First-principles data

amorphous SiO2 with 4.1 OH per nm², reaction O-H* + Hf(MeCp)2Me(OMe) → O-Hf(MeCp)2(OMe)* + CH4 (Hf(MeCp)2Me(OMe) = methoxo(methyl)bis(methylcyclopentadienyl)hafnium), 1.45 nm² cell by r2SCAN+rVV10 (remark: this method missed its lab check on barriers; a lower path may exist; one patch of a glass that a learned potential made; the reference surface relaxed to a lower form; the slab has a lower form) → transition-state energy relative to the adsorbed state 0.81 eV, E$_{TS}$ relative to the separated reactants -0.73 eV